DFT results

[LDA] In3AlAs4 in R-3m (remark: doubtful): density of states within about 0.2 eV of the Fermi energy = 0.518 states/eV per atom
[PBEsol+DMFT] monoclinic Pd₃PtNi₆ in #6, Pm order with 18% unlike pairs: maximum instantaneous local moment of a d shell = 1.061 μ_B
[r2SCAN+D3(BJ)] monoclinic C₅H₅ClISb in #11: calculated minimum direct energy gap = 1.604 eV
[HSE06] tetragonal strontium stannate in #140, -1.5% biaxial strain in the (001) plane: strain along the (001) plane normal = 1.083 %
[HSE06] Y3Ru2Sn in P4/mmm: frequency of the lowest Γ-point optical mode (negative values denote imaginary frequencies) = 73.13 cm⁻¹
[evGW0@r2SCAN] orthorhombic MgZnGa₂Al₂O₈ in #44, -1.5% biaxial strain in the (001) plane, other dimensions held: calculated electronic band gap = 6.68 eV
[PBEsol] tetragonal FeIr₂Al₃ in #123: frequency of the lowest Γ-point optical mode (negative values denote imaginary frequencies) = 100.1 cm⁻¹
[DD-r2SCANH] 3R-molybdenum disulphide in #160, +6.75% shear strain between [11-20] and [0001]: calculated minimum direct energy gap = 2.275 eV
[r2SCAN+rVV10+SOC] monoclinic C₁₀H₁₀F₆IN₂P in #12: calculated minimum direct energy gap = 3.705 eV
[HSE06] rhombohedral Ga₃Al₂P₄Sb in #160, -1.5% biaxial strain in the (11-20) plane: calculated minimum direct energy gap = 0.682 eV, median photon energy of the optical transitions = 5.216 eV
[r2SCAN] trigonal plutonium sesquioxide (Pu₂O₃) in #164 (remark: doubtful): calculated electronic band gap = 0.00 eV
[PBEsol] trigonal LiAgVF₆ in #149: magnetic moment = 0.11 μ_B/atom
[rSCAN] tetragonal HfRhPtZn in #119 (remark: doubtful: it includes the strain energy of another functional's geometry): E_f = -0.94 eV atom⁻¹
[MACE-MPA-0 (machine-learned potential)] cubic AgRu₇ in #225: arithmetic mean of the Voigt and Reuss shear moduli = 147.8 GPa, VRH Young's modulus = 376.6 GPa, C11 = 411.6 GPa, C12 = 211.1 GPa, C44 = 191.7 GPa, Poisson's ratio (Voigt–Reuss–Hill average) = 0.274
[WC] orthorhombic Ru₃PtNi₂ in #65: density of states within about 0.2 eV of the Fermi energy = 1.621 states/eV per atom
[r2SCAN] orthorhombic SnAl₂O₄ in #63: calculated electronic band gap = 1.96 eV